Computed values

Task: estimate the PBEsol ΔSCF on r2SCAN geometries result for the H–Si complex (H_i–Si_Hf) in hafnium(IV) silicate (space group I4_1/amd) (charge -1, atom: Si with 1 H at 1.40 Å and 3 O at 1.67 to 1.72 Å, part of the defect) (remark: such values missed their lab check; the frozen core may make Si's shifts 10 to 20% too large).
Answer: ΔBE(Si 2p) vs. defect-free bulk -0.02 eV

Q: What does HSE06 give for Sc on Hf's site next to Ta on Hf's site in monoclinic HfO2 (space group P21/c) (charge +1, spin 1/2, about C1 symmetry, nucleus: O with 3 Hf at 2.04 to 2.15 Å, 2.76 Å from the atom with the most spin)?
A: The principal component of A(¹⁷O) with the smallest absolute value is 0.33 MHz, the ¹⁷O HFC principal value A_ii (second largest in magnitude) is 0.73 MHz, the ¹⁷O principal hyperfine coupling constant (largest in magnitude) is -26.9 MHz and the core contribution to the ¹⁷O Fermi contact term is 7.66 MHz.

Q: What does DD-PBE0 on HSE06 geometries give for Ir substituting for Si (Ir_Si) in zincblende SiGe (an ordered alloy, charge 0, spin 1/2, about C3v symmetry, nucleus: Si with 4 Ge at 2.39 to 2.40 Å, 4.03 Å from the atom with the most spin, mean of 3 alike)?
A: The Voronoi atomic spin population ρ is 0.045 electrons.

Q: What does transition-state theory on rev-vdW-DF2//r2SCAN+rVV10 give for the reaction N-SiH(NMe2)2* + NH2 → N-SiH(NH2)(NMe2)* + NMe2 (ligand's substitution by a radical; following N-H* + SiH(NMe2)3 → N-SiH(NMe2)2* + HNMe2; the grafted Si is bonded to one NH of the surface) on β-Si3N4(0001), surface coverage 6.0 NH2 nm⁻² and 6.0 NH nm⁻² (surface cell area 1.50 nm²) (remark: not checked against measurements; a barrierless path may exist)?
A: The base-10 logarithm of the per-site rate (s⁻¹, per free site) of barrier crossing from the gas at 1 Torr and 100 °C is 3.9, the base-10 logarithm of the per-site rate (s⁻¹, per free site) of barrier crossing from the gas at 1 Torr and 200 °C is 3.5, the base-10 logarithm of the per-site rate (s⁻¹, per free site) of barrier crossing from the gas at 1 Torr and 300 °C is 3.2 and the base-10 logarithm of the per-site rate (s⁻¹, per free site) of barrier crossing from the gas at 1 Torr and 400 °C is 3.1.

Q: What does BEEF-vdW on rescaled rev-vdW-DF2 geometries give for Zr in place of one Ru atom 2.3 Å below the stepped Ru(10-15) surface (remark: the same calculation in rev-vdW-DF2 missed its lab check on pure metals)?
A: The substitutional energy of Zr at the Ru site (μ_Zr and μ_Ru from the pure solids) is -0.89 eV and the impurity segregation energy, E(this site) − E(same site type 3.9 Å deep) is -0.22 eV.

Q: What does PBEsol give for zinc at the [1-10] tilt Σ3 (112) symmetric coincidence-site-lattice grain boundary in BCC W (area per solute atom of 0.74 nm²) (remark: the same calculation in r2SCAN missed its lab check)?
A: The segregation energy at the preferred site with respect to the substitutional position in bulk W (negative = exothermic) is -0.26 eV.

Q: What does PBEsol give for the band of the C-H stretch of CH3 bonded to N (the higher in wavenumber of 2 such; 2 modes per cell) at the reacting site before the step NMe2* → MeN=CH2* + H* (earlier: NMe2 is adsorbed alone) on bare Mo(110) (1.1 nm² cell) (remark: such values missed their lab check in r2SCAN+rVV10)?
A: The intensity-weighted harmonic frequency ΣI_iω_i/ΣI_i is 2909 1/cm.

Q: What does r2SCAN molecular dynamics give for the recoil ejection of H from the surface of initially bare Si(100), with buckled dimers (p(2×2)), then modified (added HBr: 6.8 per nm²) (kick along the outward normal to the H atom, which has 1 H-Si bond to the surface and lies 1.61 Å below the highest atom, 1.18 nm² cell at 0 K, one trajectory after a recoil of 4.032 eV)?
A: The pull-back force on H at 1.96 fs is 0.98 eV/Å, the pull-back force on H at 4.07 fs is 2.34 eV/Å, the pull-back force on H at 6.18 fs is 2.96 eV/Å, the pull-back force on H at 9.93 fs is 1.19 eV/Å, the pull-back force on H at 16.17 fs is 0.20 eV/Å and the pull-back force on H at 24.35 fs is -0.01 eV/Å.